DFT results

MVS run on Ba3S2Te [#164] finished: directionally averaged hole effective mass (harmonic mean) = 0.696 mₑ
PBEsol+D3 run on Sr2ZnO2ClBr [#107] finished: directionally averaged hole effective mass (harmonic mean) = 0.709 mₑ